Crystal	Space group	Functional	Schottky barrier for electrons against GaN(10−10) by r2SCAN with HSE06's edges [eV]	Schottky barrier for holes against GaN(10−10) by r2SCAN with HSE06's edges [eV]
Ta2Si	I4/mcm	r2SCAN with HSE06's edges	0.79	2.41